First-principles data

We ran DFT (r2SCAN) on orthorhombic RbVO3 (rubidium metavanadate) (Pbcm, no. 57) and found that its mass density is 3.56 g/cm^3, its decomposition energy ΔE_d (compound minus competing phases) is -20 meV per atom and its cohesion energy is 5.33 eV/atom.

When tetragonal K3Zn2HF6 (I4/mmm, no. 139) is calculated with DFT (r2SCAN), the mass density is 3.53 g/cm^3, the decomposition energy ΔE_d (compound minus competing phases) is 28 meV per atom and the cohesion energy is 3.58 eV/atom.

We ran DFT (r2SCAN) on tetragonal ordered MgSe0.5S0.5 (P-4m2, no. 115) and found that its mass density is 2.71 g/cm^3, its decomposition energy ΔE_d (compound minus competing phases) is 26 meV per atom and its cohesion energy is 3.77 eV/atom.

We ran DFT (r2SCAN) on TiS (P-6m2) and found that its mass density is 4.45 g/cm^3, its decomposition energy ΔE_d (compound minus competing phases) is -124 meV per atom and its DOS at E_F is 0.15 per eV per atom. In the lab, TiS (P63/mmc) shows a density of 4.57 g/cm³ (x-ray).

We ran DFT (r2SCAN) on Sc3GaO6 (Ia-3) and found that its mass density is 4.37 g/cm^3, its decomposition energy ΔE_d (compound minus competing phases) is 43 meV per atom and its cohesion energy is 6.55 eV/atom.

When hexagonal Ti24Al8C16O (P-6m2, no. 187) (NSP calculation) is calculated with DFT (r2SCAN), the mass density is 4.28 g/cm^3, the cohesion energy is 6.37 eV/atom and the DOS at E_F is 0.315 per eV per atom.

When monoclinic CoSi31B16P16 (C2, no. 5) is calculated with r2SCANh, the mass density is 2.74 g/cm^3 and the decomposition energy ΔE_d (compound minus competing phases) is 87 meV per atom.

We ran DFT-PBEsol on rhombohedral CuMnCl3 (R-3, no. 148) and found that its mass density is 3.52 g/cm^3 and its decomposition energy ΔE_d (compound minus competing phases) is 23 meV per atom.

We ran DFT (r2SCAN) on FeSn3 (Cmce) and found that its mass density is 7.49 g/cm^3, its decomposition energy ΔE_d (compound minus competing phases) is 160 meV per atom, its cohesion energy is 3.45 eV/atom and its DOS at E_F is 0.41 per eV per atom.

When triclinic CaZn15V16O48 (P1, no. 1) is calculated with r2SCAN+U, the mass density is 4.97 g/cm^3 and the decomposition energy ΔE_d (compound minus competing phases) is 39 meV per atom.

We ran DFT (r2SCAN) on Ni3TeO6-type Mn2FeWO6 and found that its mass density is 6.72 g/cm^3, its decomposition energy ΔE_d (compound minus competing phases) is 79 meV per atom and its cohesion energy is 5.59 eV/atom.

When LaRhGe2 (Cmcm) is calculated with DFT (r2SCAN), the mass density is 7.77 g/cm^3, the decomposition energy ΔE_d (compound minus competing phases) is -13 meV per atom, the cohesion energy is 5.21 eV/atom and the DOS at E_F is 0.44 per eV per atom.